Simulation summary

tetragonal hafnium germanate (#88) (+1.2% axial strain in the [100] direction) was studied in HSE06+BSE, where its binding energy E$_{bind}$ of the lowest momentum-direct exciton equals 0.430 eV, its lowest bright exciton energy equals 5.786 eV and its n(589 nm) with excitonic effects equals 2.111.
rhombohedral intermetallic Zr$_{2}$V$_{3}$Cr (#166) was studied in r2SCAN meta-GGA (remark: without LO-TO splitting), where its top zone-centre optical mode equals 260 cm^-1.
Within r2SCAN+D3(BJ), rhombohedral SiCl$_{3}$ (#148) (external pressure of 2 GPa) (remark: without LO-TO splitting) is found to have a top zone-centre optical mode of 635 cm^-1.
orthorhombic intermetallic Nb$_{3}$In (#65) was studied in r2SCAN meta-GGA, where its lattice parameter a equals 3.472 Å, its unit cell dimension b equals 4.624 Å, its lattice parameter c equals 9.409 Å, its crystallographic density D$_{x}$ equals 8.651 g/cm^3 and its average nearest-neighbour interatomic distance equals 2.876 Å.
Within HSE06 hybrid DFT, orthorhombic ordered Al$_{0.5}$In$_{0.5}$P$_{0.25}$As$_{0.25}$Sb$_{0.5}$ (#42) (-2% axial strain in the [100] direction) is found to have a lattice parameter a of 8.342 Å, a unit cell dimension b of 8.630 Å, a lattice parameter c of 12.28 Å, a crystallographic density D$_{x}$ of 4.757 g/cm^3, an average nearest-neighbour interatomic distance of 2.526 Å and a min. P–1NN distance of 2.415 Å.
trigonal intermetallic EuMn$_{2}$Bi$_{2}$ (#164) was studied in PET-OMat-S (machine-learned potential) (remark: not the ground state), where its elastic stiffness c44 equals 3.42 GPa, its Poisson's ratio from the Hill-averaged bulk and shear moduli equals 0.370, its polycrystalline longitudinal sound velocity equals 2.186 km s⁻¹, its speed of sound (shear waves, polycrystal) equals 0.993 km s⁻¹ and its θ$_{D}$ from elastic constants equals 109.0 K.
tetragonal intermetallic Sr$_{2}$LaCu (#99) was studied in r2SCAN+SOC, where its average DOS within approximately ±0.2 eV of the Fermi level equals 1.147 states/eV per atom.
tetragonal ordered Ga$_{0.6}$In$_{0.4}$Bi (#119) (+2.4% (100) biaxial strain, out-of-plane dimension fixed) was studied in DFT (PBEsol) (remark: without LO-TO splitting), where its top zone-centre optical mode equals 170 cm^-1.
MgCd7SSe7 (P3m1) (-1.5% biaxial strain in the (0001) plane, other dimensions held) was studied in HSE06 hybrid DFT, where its calculated lowest direct bandgap equals 1.714 eV, its elastic strain energy equals 4.763 meV per atom and its ⟨σ$_{∥}$⟩ (tension positive) equals -1.853 GPa.
orthorhombic Ga$_{2}$Ni$_{2}$RuCuV$_{2}$ (#21) was studied in DFT (PBEsol), where its lattice parameter a equals 5.359 Å, its unit cell dimension b equals 6.846 Å, its lattice parameter c equals 5.380 Å, its crystallographic density D$_{x}$ equals 8.805 g/cm^3 and its average nearest-neighbour interatomic distance equals 2.513 Å.
ZrRhPdCu (Pmmm) was studied in PET-OMat-S (machine-learned potential), where its B$_{0}$ equals 169 GPa.
Within DFT (PBEsol), rhombohedral ordered Mg$_{0.25}$Cd$_{0.25}$Zn$_{0.5}$S (#160) (-1.2% axial strain in the [11$\bar{2}$0] direction) is found to have a volume of 21.3 Å³ per atom.